* ZrRuSi (space group P-62m), +4.5% uniaxial strain along [11-20]: WC electronic density of states near the Fermi level (within about 0.2 eV) 0.519 states/eV per atom
* Mg2ZrTiO6 (space group R3), +2% biaxial strain in the (11-20) plane: DFT-HSE06 onset of the high-absorption region (α ≥ 10/μm) 5.399 eV, reflectance at 589 nm 11.68 %, refractive index at 589 nm 2.038, extinction coefficient κ (λ = 589 nm) 0.000, refractive index at 193 nm 2.175, extinction coefficient κ (λ = 193 nm) 0.857